r²SCAN predicts that neutral V$_\text{Al}$ (next to 5 Ag and 7 Al) in Al$_{5}$Ag$_{3}$ (P2/m, monoclinic) (32-atom cell) has an average outward displacement of the defect's nearest neighbors of -0.022 Å and a largest displacement of a host atom of 0.088 Å.
r²SCAN gives neutral V$_\text{Y}$ (next to 7 Ga and 1 Zn) in Ga$_{2}$ZnY$_{3}$ (P$\bar{3}$m1, trigonal) (36-atom cell) an average outward displacement of the defect's nearest neighbors of 0.258 Å and a largest displacement of a host atom of 0.486 Å.